Computed values

According to HISS+SOC, the (001) cubic PtS₂ surface [Fd3̄m] (slab thickness = 12.5 Å) has a theoretical E_gap of 1.26 eV. As measured, bulk PtS2 (P-3m1) has a band gap of 0.95 eV.
At the HISS level, the (112̄0) trigonal Cs₂LiIrBr₆ surface [P3̄m1] (slab thickness = 14.9 Å) shows a theoretical E_gap of 3.72 eV.
At the vdW-DF-cx level, a Cd-on-Cu substitution (CdCu) in tetragonal Pd₅AuCu₂ [I4/mmm] (Cd doping level: 25%) shows a DOS near E_F (about ±0.4 eV) of 0.824 states/eV per atom.
At the MACE-MPA-0 (machine-learned potential) level, a Hf-on-Zr substitution (HfZr) in cubic ZrRuRhGa [F4̄3m] (1 of 8 replaced) shows a ΔE_sub of -0.31 eV.
At the HSE12 level, the (110) cubic ordered LaIn₀.₅Ga₀.₅ surface [Fm3̄m] (slab thickness = 8.1 Å) (remark: doubtful: it includes the strain energy of another functional's geometry) shows a surface energy per unit area of 0.95 J/m^2.
According to PET-OMat-S (machine-learned potential), an Al-on-Si substitution (AlSi) in orthorhombic Ba₂PtSi [Amm2] (1 of 8 replaced) has a ΔE_sub of 0.53 eV.
According to r2SCAN, the (001) orthorhombic Pd₈Zn₂As surface [Immm] (slab thickness = 19.7 Å) has a DOS near E_F (about ±0.2 eV) of 0.394 states/eV per atom.
At the GFN1-xTB (tight binding) level, rhombohedral Ge₄C [R3̄m] shows a DOS near E_F (about ±0.4 eV) of 0.125 states/eV per atom.
According to HISS, a neutral Pd vacancy defect (VPd) (next to 1 Al, 2 In and 9 Pd) in triclinic Pd₈InAl₂ [P1̄] (33-site supercell) has a DOS near E_F (about ±0.4 eV) of 0.269 states/eV per atom.
At the PBEsol level, a neutral F vacancy defect (VF) in trigonal Na₂ThF₆ [P3̄1m] (vs. pure elements, 27 atoms/cell) (remark: doubtful: the cell isn't fully relaxed) shows an E_form of 6.43 eV.
According to TM, a Nb-on-Sc substitution (NbSc) in Heusler ScNi₂In (Nb doping level: 12.5%) has a DOS near E_F (about ±0.4 eV) of 0.691 states/eV per atom.
According to PBEsol, a Pb-on-Ni substitution (PbNi) in tetragonal HfNi₂Si₂ [I4/mmm] (Pb doping level: 10%) has a DOS near E_F (about ±0.4 eV) of 0.413 states/eV per atom.